Computed values

Crystal; System; Functional; Remark; E_a(from adsorbed state, 250 °C) in the Arrhenius rate law [eV]; log10 of the rate constant from the adsorbed state in s⁻¹ at 250 °C; log10 of the rate constant of the reverse reaction in s⁻¹ at 250 °C; log10 of the reaction probability at 250 °C
non-crystalline SiO2 with 4.1 surface OH groups per square nanometer; "reaction Ru(tmm)(CO)3 → Ru(tmm)(CO)2* + CO (Ru(tmm)(CO)3 = tricarbonyl(trimethylenemethane)ruthenium) at a full inhibitor layer of (tert-butyl)(dimethylamino)dimethylsilane (bound by SiMe2(tBu)(NMe2) + H* → SiC6H15* + C2H7N; 2.1 per nm²), less one molecule per cell,, at a gas pressure of 10 Pa, in a 1.45 nm² simulation cell"; transition-state theory on ωB97M-V//r2SCAN+rVV10; "not checked against measurements; one patch of a glass that a learned potential made; the slab has a lower form; with estimated vibrations"; 1.59; -3.4; 9.7; -14.8